Computed values

Formula & Space group & Case & Functional & Remark & Result \\
\hline
hydroxylated m-HfO2(-111) with terminal and bridging OH coverages of 2.3 and 2.3 nm⁻² & - & C atom (in C10H24MoN3; bonded to 3 H and N; one of 2 alike) of the adsorbed product of the step O-H* + Mo(NtBu)2(NMe2)2 → O-Mo(NtBu)2(NMe2)* + HNMe2, coverage 0.76 per nm² & PBEsol ΔSCF on r2SCAN+rVV10 geometries & not checked against measurements; the product may have lower forms & core-level C 1s binding-energy shift (relative to C bonded to 3 H and N in gaseous Mo(NtBu)2(NMe2)2) -0.81 eV \\
α-cristobalite SiO2(101) with 4.9 Q³ silanols/nm² & - & C atom (in C9H23HfN3; bonded to 3 H and N; C-N 1.46 Å) of the adsorbed product of the step O-Hf(NEtMe)3* + H → O-Hf(NEtMe)2(NMeCHMe)* + H2 (earlier: Hf(NEtMe)4 binds at O-H and loses NEtMe as HNEtMe), coverage 0.61 per nm² & PBEsol ΔSCF on r2SCAN+rVV10 geometries & not checked against measurements; the product may have lower forms & E_B(C 1s) − E_B(C 1s of C bonded to 3 H and one N in gaseous TEMAH) 0.47 eV \\
Ru(0001), with a full layer of H in fcc hollows & - & C atom (in C7H20NSi, which has no bond to the surface; bonded to 3 H and C; one of 2 alike) of reacted SiMe3(NEt2) (turned into C7H20NSi (with H from the slab, with no bond to the surface)), coverage 0.99 per nm² & RPBE ΔSCF on r2SCAN+rVV10 geometries & not checked against measurements; other products may be lower; the hole is probably overscreened in this small cell; a charge-transfer final state, so the main line may lie higher & core-level C 1s binding-energy shift (relative to C bonded to 3 H and C in gaseous SiMe3(NEt2), after adding the adsorbate-free surface's work function) 0.88 eV \\
bare Si(100), with buckled dimers (p(2×2)) & - & C atom (bonded to N and 2 C; one of 2 alike) of intact adsorbed benzotriazole, coverage 0.85 per nm² & r2SCAN ΔSCF on r2SCAN+rVV10 geometries & not checked against measurements; less sure, as electrons probably drifted into a level that the hole pulls down & core-level C 1s binding-energy shift (relative to C bonded to N and 2 C in gaseous benzotriazole, 1.38, 1.40 and 1.41 Å from its heavy neighbours) -0.17 eV; final-state (screening) part of the C 1s shift (relative to C bonded to N and 2 C in gaseous benzotriazole, 1.38, 1.40 and 1.41 Å from its heavy neighbours) -2.29 eV \\
Ir(111) (clean surface) & - & C atom (bonded to H and 2 C, and to Ir of the surface) of intact adsorbed (1,3-cyclohexadiene)(methylcyclopentadienyl)iridium, coverage 0.98 per nm² & PBEsol ΔSCF on r2SCAN+rVV10 geometries & not checked against measurements; partly dissociated, with a bond stretched by over 18% & core-level C 1s binding-energy shift (relative to C bonded to H, 2 C and Ir in gaseous Ir(MeCp)(chd), 1.42, 1.43 and 2.27 Å from its heavy neighbours, after adding the adsorbate-free surface's work function) -0.52 eV \\
Al2O3 (amorphous, 7.2 surface OH per nm²) & - & C atom (bonded to 2 O and C) of intact adsorbed tBuCOOH, coverage 0.90 per nm² & PBEsol ΔSCF on r2SCAN+rVV10 geometries & not checked against measurements; one small patch, and a learned potential made the glass; the surface is metastable, as it has a lower form; less sure, as electrons probably drifted into a level that the hole pulls down & core-level C 1s binding-energy shift (relative to C bonded to 2 O and C in gaseous tBuCOOH) -0.02 eV \\
Mo(110) (clean surface) & - & C atom (in CH3; bonded to 3 H, and to 3 Mo of the surface) of reacted SiMe3(NMe2) (split into C4H12NSi (on Mo) and CH3 (on Mo)), coverage 0.89 per nm² & r2SCAN ΔSCF on r2SCAN+rVV10 geometries & not checked against measurements; other products may be lower & C 1s BE shift from C attached to 3 H and one Si in TMSDMA vapor, after addition of the adsorbate-free substrate's work function -0.82 eV; initial-state component of the C 1s chemical shift with respect to C with one Si and 3 H neighbours in N,N-dimethyltrimethylsilylamine vapour, after addition of the pre-adsorption surface work function 2.41 eV; electronic relaxation component of the C 1s core-electron binding energy (CEBE) shift from C coordinated by 3 H and one Si in gas-phase N,N-dimethyltrimethylsilylamine, corrected by adding the adsorbate-free substrate's work function -3.23 eV \\
carbon (C) & Fd-3m & nitrogen at a substitutional site (N_C), charge -1, atom: C with 1 N at 1.44 Å and 3 C at 1.52 to 1.56 Å, 1.4 Å from the defect & r2SCAN ΔSCF & such values missed their lab check & C 1s XPS chemical shift relative to the defect-free host 0.06 eV; initial-state contribution to the C 1s core-level shift relative to the perfect crystal 0.02 eV; final-state term of the C 1s CLS (referenced to the defect-free bulk) 0.04 eV \\
clean cubic TaN(100) in a distorted geometry & - & C atom (in C2H6N; bonded to 3 H and N; one of 2 alike) of reacted SiMe3(NMe2) (split into C3H9Si (on N) and C2H6N (on Ta)), coverage 0.65 per nm² & r2SCAN ΔSCF on r2SCAN+rVV10 geometries & not checked against measurements; the thin slab distorts; the surface is metastable, as it has a lower form; the slab is probably too thin, so it may be 0.4 eV off; other products may be lower & C 1s BE shift from C attached to 3 H and one N in TMSDMA vapor, after addition of the adsorbate-free substrate's work function -1.89 eV; initial-state component of the C 1s chemical shift with respect to C with one N and 3 H neighbours in N,N-dimethyltrimethylsilylamine vapour, after addition of the pre-adsorption surface work function 0.36 eV; electronic relaxation component of the C 1s core-electron binding energy (CEBE) shift from C coordinated by 3 H and one N in gas-phase N,N-dimethyltrimethylsilylamine, corrected by adding the adsorbate-free substrate's work function -2.25 eV \\